Calculated properties

V$_{2}$Mo$_{3}$Ru (#141); r2SCAN; reflectivity (450 nm) 62 %; reflectivity (550 nm) 61 %; reflectivity (633 nm) 61 %; reflectivity (650 nm) 60 %
Ce$_{4}$Tm$_{11}$S$_{22}$ (#12); r2SCAN; average volume per atom 23.2 Å3/atom